DFT results

At the rev-vdW-DF2 level, the reaction CH3NH* → CH3* + NH* on Si-terminated tetragonal WSi2(112) (remark: the surface itself rearranges) shows a C-N distance in the transition state (breaking bond) of 2.10 Å, a magnitude of the transition state's imaginary frequency (rigid slab) of 565 cm-1, a net Bader charge on the adsorbate in the transition state of -1.21 e and a zero-point correction to the forward barrier of -0.12 eV.

At the rev-vdW-DF2 level, CNH* → NH* + C* on Si-terminated NiSi2(111) (remark: the surface itself rearranges) shows a C-N distance in the transition state (breaking bond) of 2.11 Å, a magnitude of the transition state's imaginary frequency (rigid slab) of 301 cm-1, a net Bader charge on the adsorbate in the transition state of -2.68 e and a zero-point correction to the forward barrier of -0.04 eV.

According to rev-vdW-DF2, dissociation of adsorbed CN into C* and N* on Ru(10-11) has a C-N distance in the transition state (breaking bond) of 1.76 Å, a magnitude of the transition state's imaginary frequency (rigid slab) of 510 cm-1, a net Bader charge on the adsorbate in the transition state of -1.29 e and a zero-point correction to the forward barrier of -0.06 eV.

At the rev-vdW-DF2 level, the reaction CN* → C* + N* on Mo(111) shows a C-N distance in the transition state (breaking bond) of 1.98 Å, a magnitude of the transition state's imaginary frequency (rigid slab) of 291 cm-1, a net Bader charge on the adsorbate in the transition state of -2.08 e and a zero-point correction to the forward barrier of -0.05 eV.

According to rev-vdW-DF2, the reaction CH3N* → CH3* + N* on Si-terminated NbSi2(10-12) (remark: the surface itself rearranges) has a C-N distance in the transition state (breaking bond) of 2.15 Å, a magnitude of the transition state's imaginary frequency (rigid slab) of 487 cm-1, a net Bader charge on the adsorbate in the transition state of -1.54 e and a zero-point correction to the forward barrier of -0.13 eV.

According to rev-vdW-DF2, the N-transfer step from adsorbed CH3C(N)(O)N to the Cu(111) surface, CH3C(N)(O)N* → CH3C(O)N* + N* has a C-N distance in the transition state (breaking bond) of 1.78 Å, a magnitude of the transition state's imaginary frequency (rigid slab) of 351 cm-1, a net Bader charge on the adsorbate in the transition state of -1.75 e and a zero-point correction to the forward barrier of -0.02 eV.

According to rev-vdW-DF2, the reaction CHNH* → CH* + NH* on Rh(111) has a C-N distance in the transition state (breaking bond) of 1.77 Å, a magnitude of the transition state's imaginary frequency (rigid slab) of 437 cm-1, a net Bader charge on the adsorbate in the transition state of -0.59 e and a zero-point correction to the forward barrier of -0.08 eV.

At the rev-vdW-DF2 level, the reaction CN* → C* + N* on Si/Ti-terminated C54-TiSi2(131) (axes a < b < c) shows a C-N distance in the transition state (breaking bond) of 1.91 Å, a magnitude of the transition state's imaginary frequency (rigid slab) of 429 cm-1, a net Bader charge on the adsorbate in the transition state of -3.08 e and a zero-point correction to the forward barrier of -0.06 eV.

According to rev-vdW-DF2, the reaction CNH2* → NH2* + C* on Ni/Si-terminated NiSi(010) (axes b < a < c) has a C-N distance in the transition state (breaking bond) of 2.12 Å, a magnitude of the transition state's imaginary frequency (rigid slab) of 278 cm-1, a net Bader charge on the adsorbate in the transition state of -1.79 e and a zero-point correction to the forward barrier of -0.09 eV.

According to rev-vdW-DF2, the dissociation step *CH3NCH → *CH3N + *CH on the (110) facet of RhAl terminated by both Al and Rh has a C-N distance in the transition state (breaking bond) of 2.04 Å, a magnitude of the transition state's imaginary frequency (rigid slab) of 338 cm-1, a net Bader charge on the adsorbate in the transition state of -1.56 e and a zero-point correction to the forward barrier of -0.09 eV.

At the rev-vdW-DF2 level, the reaction Me-amd* → CH3CNCH3* + CH3N* on Ru/Si-terminated CsCl-type RuSi(110) (Me-amd: N,N'-dimethylacetamidinate) shows a C-N distance in the transition state (breaking bond) of 2.16 Å, a magnitude of the transition state's imaginary frequency (rigid slab) of 237 cm-1, a net Bader charge on the adsorbate in the transition state of -1.65 e and a zero-point correction to the forward barrier of -0.10 eV.

At the rev-vdW-DF2 level, CH2N* dissociation to CH2* and N* on β-Mo2N(001) (Mo/N termination) shows a C-N distance in the transition state (breaking bond) of 2.17 Å, a magnitude of the transition state's imaginary frequency (rigid slab) of 395 cm-1, a net Bader charge on the adsorbate in the transition state of -1.41 e and a zero-point correction to the forward barrier of -0.10 eV.

At the rev-vdW-DF2 level, CHNH2(ads) → NH2(ads) + CH(ads) on Al3Ti(110) with Al termination shows a C-N distance in the transition state (breaking bond) of 2.08 Å, a magnitude of the transition state's imaginary frequency (rigid slab) of 395 cm-1, a net Bader charge on the adsorbate in the transition state of -1.80 e and a zero-point correction to the forward barrier of -0.11 eV.

According to rev-vdW-DF2, CH2C(CH)N(a) → CH2CCH(a) + N(a) on the Al-terminated (001) face of θ-CuAl2 has a C-N distance in the transition state (breaking bond) of 2.07 Å, a magnitude of the transition state's imaginary frequency (rigid slab) of 441 cm-1, a net Bader charge on the adsorbate in the transition state of -3.10 e and a zero-point correction to the forward barrier of -0.09 eV.

According to rev-vdW-DF2, the elementary step HCN* → CH* + N* at the Al/Co-terminated (110) surface of CoAl has a C-N distance in the transition state (breaking bond) of 1.96 Å, a magnitude of the transition state's imaginary frequency (rigid slab) of 388 cm-1, a net Bader charge on the adsorbate in the transition state of -2.11 e and a zero-point correction to the forward barrier of -0.07 eV.